Calculated properties

O3W [P2_1/c, no. 14], Ar in an interstitial position by r²SCAN -> nearest-neighbour Ar–O distance, charge state 0 2.52 angstrom